Calculated properties

Formula & Space group & Case & Functional & Remark & Result \\
\hline
polar orthorhombic (Pca21) Hf0.5Zr0.5O2 with Ba on 3.12% of the cation sites and compensating vacancies on 1.56% of the O sites & - & (001) film at +1% biaxial strain, one quasi-random Zr16Hf15BaO63 cell, uniform polarization reversal with oxygen crossing the cation planes, through Pbcm & HSE06 on r²SCAN+rVV10 geometries & - & computed band gap (at the transition state) 4.9 eV \\
3R-MoS2 & R3m & Bi on Mo's site & r²SCAN+rVV10 with HSE06 band edges & spin-orbit coupling matters here, and is left out; this method missed its lab check & transition level above valence band (0/-1) 0.32 eV; transition level below conduction band (0/-1) 1.11 eV \\
monoclinic zirconia & P2$_1$/c, monoclinic & manganese replacing zirconium, net spin 3 μB at charge 0 and 4 μB at charge -1 & HISS & the host also self-traps holes; such barriers missed their lab check, and real ones can be far lower & classical capture barrier from the configuration-coordinate curves (hole capture at charge -1) 0.13 eV; Marcus capture barrier (hole capture at charge -1) 0.07 eV \\
amorphous indium gallium zinc oxide with an atomic ratio of In:Ga:Zn = 5:1:6 & - & O atom (bonded to 1 In and 3 Zn; 3.14 Å from the defect) at interstitial H (charge -1; as H on metal; nearest metals Zn at 1.6 Å, Zn at 1.9 Å, In at 2.0 Å, Zn at 2.2 Å and In at 3.4 Å) & LAK on r²SCAN geometries & such values missed their lab check; a learned potential made the glass; usually not the lowest form at this charge; the sign means little, as η is near 1 & quadrupole coupling C_Q of ¹⁷O -1.77 MHz \\
amorphous SiO$_2$ bearing 4.1 OH groups per square nanometer & - & C atom (in C2H5OSi; bonded to 2 H, O and C) of the adsorbed product of the step O-H* + (O)2Si(OEt)2* → (O)3Si(OEt)* + EtOH (earlier: Si(OEt)4 binds at O-H and loses OEt as EtOH, then the grafted group loses OEt as EtOH to another O-H), coverage 0.69 per nm² & r²SCAN ΔSCF on r²SCAN+rVV10 geometries & its lab check passed, but had no case like this; one small patch, and a learned potential made the glass; the surface is metastable, as it has a lower form; the product may have lower forms & core-level C 1s binding energy (from the vacuum level of the adsorbate-free surface, calibrated to one measured line) 292.00 eV \\
MoC & P-6m2 & Rh migration by the vacancy mechanism, on C's site, paired with a vacancy of C & r2SCAN & - & Bader charge of Rh (at the transition state) -0.38 e; magnetic moment of Rh (at the transition state) 0 μB; relaxation volume (at the transition state) 14.4 Å³; shortest Rh-C distance (at the transition state) 2.11 Å; shortest Rh-Mo distance (at the transition state) 2.24 Å \\
cleavage of adsorbed Si$_2$H$_6$ to adsorbed SiH$_3$SiH$_2$ plus adsorbed H on Ru/Si-terminated CsCl-type RuSi(110) precovered to 3.1 PF$_3$ per nm² & - & 0.97 nm² cell & optB88-vdW//rev-vdW-DF2 & the same calculation in rev-vdW-DF2 missed its lab check on clean surfaces' barriers & energy of the transition state relative to the gas-phase reactant -1.17 eV; energy of the transition state less that on the clean surface, both relative to the gas 0.84 eV \\
gaseous SiCl4(NHMe2) & - & name: tetrachloro(dimethylamine)silicon & G0W0@ωB97X-D3(BJ)//ωB97X-D3(BJ) & - & binding energy of occupied level 1 (counted from the highest, with levels of like energy grouped) 10.6 eV; binding energy of occupied level 2 (counted from the highest, with levels of like energy grouped) 11.3 eV; binding energy of occupied level 3 (counted from the highest, with levels of like energy grouped) 11.5 eV; binding energy of occupied level 4 (counted from the highest, with levels of like energy grouped) 11.6 eV; binding energy of occupied level 5 (counted from the highest, with levels of like energy grouped) 12.4 eV; binding energy of occupied level 6 (counted from the highest, with levels of like energy grouped) 13.9 eV \\
hafnium silicate & I4$_1$/amd, tetragonal & hydrogen-aluminum pair (H$_\text{i}$–Al$_\text{Si}$), in its lowest form at each charge & HSE06 & the supercell may bias an open shell's anisotropy; not checked against measurements & slope of the formation energy with tensile biaxial strain in the (001) plane (charge +1, Fermi level at the valence band top) -75 meV/%; slope of the formation energy with tensile strain under uniaxial stress along [100] (charge +1, Fermi level at the valence band top, minimum over orientations) -37 meV/%; slope of the formation energy with tensile strain under uniaxial stress along [100] (charge +1, Fermi level at the valence band top, maximum over orientations) -34 meV/% \\
zinc-blende aluminum phosphide & - & lanthanum replacing aluminum, neutral & r2SCAN & - & displacement of La from the lattice site 0.00 Å \\
Sn on Si's site near the interface of SiO2 on Si3N4 & - & 1.2 Å into the amorphous SiO2 from interface 2, at a site bonded to 1 N + 3 O & TASK & one site in one model; shallow levels aren't counted & stable charge with the Fermi level at the VBM of amorphous Si3N4 0.00 e; stable charge with the Fermi level at the CBM of amorphous Si3N4 -2 e \\
aqueous Ga-P scission with H$_3$PO$_4$ as the etching species (Ga(OH)$_2$(H$_2$O)-PH$_2$ cluster for GaP) & - & 4 further explicit waters, etchant at 1 mol/L, a path on which the metal first binds the new group & ωB97M-V/C-PCM//B3LYP-D4 & this method missed its lab check; the change with temperature is unreliable; the metal has fewer neighbors than in many solids, so may react far more easily than its film; the metal may hold too few waters; ωB97M-V's barriers on metals are below measured ones & log10 of the Eyring rate per bond in s⁻¹ (80 °C, 1 mol/L of etchant) 2.5; log10 of the Eyring rate per bond in s⁻¹ (160 °C, 1 mol/L of etchant) 4.4 \\